With r2SCAN, we obtain for the (010) facet of CePt (Cmcm) (Ce-terminated, with Pt beneath) a local magnetic moment of the topmost Ce atoms of 1.09 Bohr magnetons.
Calculations on vacancy-mediated S diffusion on the C sublattice in diamond-cubic C (neutral charge state) with r2SCAN (remark: The program warned of excitonic_instability at the lowest form or on the highest hop, so an electronic state may not be the lowest) yield a migration barrier for 3D diffusion of 8.01 eV and an energy at the top of the highest solute-atom jump of 8.01 eV.
With r²SCAN+rVV10 with HSE06 band edges, we obtain for interstitial Pd in PdSeO3 (P21/m) a zero-phonon energy for electron capture at a centre of charge +1 of 1.69 eV, a relaxation energy for electron capture in charge state +1 of 0.46 eV, a mean energy of the phonons coupled to electron capture by a center of charge +1 of 31 meV, a Huang–Rhys factor (lower bound) for electron capture in the +1 charge state of 14.8, a classical CC-diagram barrier to nonradiative electron trapping by a defect of charge +1 of 0.83 eV and an emission peak energy for radiative electron capture in charge state +1 of 1.23 eV.
With HSE06, we obtain for Zn on Si's site in orthorhombic ZnSiN2 (Pna21) a (3+/2+) level relative to the valence band maximum of 0.02 eV, a (3+/2+) level's depth below the conduction band minimum of 4.81 eV, a (2+/+) level relative to the valence band maximum of 0.37 eV, a (2+/+) level's depth below the conduction band minimum of 4.46 eV, a (+/0) level relative to the valence band maximum of 0.76 eV and a (+/0) level's depth below the conduction band minimum of 4.07 eV.
With r2SCAN, we obtain for B on Ge's site next to Ga on Si's site in zinc-blende SiGe (F-43m) (an ordered alloy) a ΔE relative to the closest pair (lowest found, q = -2, d = 4.6 Å) of -0.10 eV.
With r2SCAN, we obtain for the (010) facet of CuNbO$_3$ (P2$_1$/c) (terminated by 2 O, with O beneath, from the bulk band edges) a VBM depth below vacuum of 5.49 eV.
With HSE06, we obtain for the (10$\bar{1}$4) facet of La$_3$Mn$_2$Sb$_3$O$_{14}$ (R$\bar{3}$m) (terminated by half a layer of O, with La$_2$Sb$_2$O$_6$ beneath, from the bulk band edges) a VBM depth below vacuum of 6.24 eV.
With r²SCAN+rVV10 with HSE06 band edges, we obtain for an O vacancy in PrOBr (P4/nmm) (in the growth that favours it most) (remark: further charges may be stable) a formation energy E$_f$ of the defect with charge +2 for a Fermi level at the top of the valence band of -6.26 eV, a formation energy E$_f$ of the defect with charge +1 for a Fermi level at the top of the valence band of -3.66 eV and a formation energy E$_f$ of the defect with charge 0 for a Fermi level at the top of the valence band of -0.01 eV.
Calculations on the (001) facet of Ca$_3$Ga$_4$ (Immm) (Ca-terminated, with Ga beneath) with r2SCAN yield a Δz of surface Ca (positive away from the slab center) of 0.00 Å.
With r²SCAN with HSE06 band edges, we obtain for a N vacancy in Hf$_3$O$_3$N$_2$ (Cm) (site 2a at 0.16 0 0.51) (remark: further charges may be stable) a (3+/2+) level relative to the valence band maximum of 1.59 eV, a (3+/2+) level's depth below the conduction band minimum of 2.83 eV, a (2+/+) level relative to the valence band maximum of 2.12 eV, a (2+/+) level's depth below the conduction band minimum of 2.31 eV, a (+/0) level relative to the valence band maximum of 3.85 eV and a (+/0) level's depth below the conduction band minimum of 0.57 eV.
With r2SCAN, we obtain for N at the O position adjacent to N at the O position in hexagonal La$_2$O$_3$ (P$\bar{3}$m1) (remark: a level of N_O–N_O may be missing) a (3+/2+) level relative to the valence band maximum of 1.72 eV and a (2+/2-) level relative to the valence band maximum of 2.22 eV.
With HSE06, we obtain for the (110) facet of Pr$_2$TiO$_5$ (Pnma) (terminated by 2 O (out of 3 O), with O (out of 3 O) and Ti beneath, from the bulk band edges) (remark: 4f levels left out) a VBM depth below vacuum of 6.46 eV.
With r²SCAN with HSE06 band edges, we obtain for F at the O position in ScAlO$_3$ perovskite (site 4c at 0.46 0.25 0.62, in the growth that favours it most) (remark: further charges may be stable) a formation energy with the Fermi level at midgap of -0.40 eV.
Calculations on O at the Se position in Al$_2$Se$_3$ (Cc) (site 4a at 0.14 0.42 0.36, in the growth that favours it most) with r²SCAN+rVV10 with HSE06 band edges (remark: further charges may be stable) yield a formation energy E$_f$ of the defect with charge +1 for a Fermi level at the top of the valence band of 0.72 eV, a formation energy E$_f$ of the defect with charge 0 for a Fermi level at the top of the valence band of 0.84 eV and a formation energy E$_f$ of the defect with charge -2 for a Fermi level at the top of the valence band of 6.67 eV.
Calculations on a neutral Si vacancy in Ca2LaZn4Si4 (Immm) (site 4i at 0 0 0.31, Si-rich) with r2SCAN yield a defect formation energy of 1.46 eV.
Calculations on Si on P's site in zinc-blende BP (F-43m) with r²SCAN with HSE06 band edges yield a (0/-) level relative to the valence band maximum of 0.21 eV and a (0/-) level's depth below the conduction band minimum of 1.76 eV.